PbCd3Te4 (space group R3m) by revTPSS -> theoretical direct band gap 1.212 eV
NbTa3O10 (space group Pm), sheared by +3% between the [100] and [001] axes by HSE06@PBE -> theoretical direct band gap 4.676 eV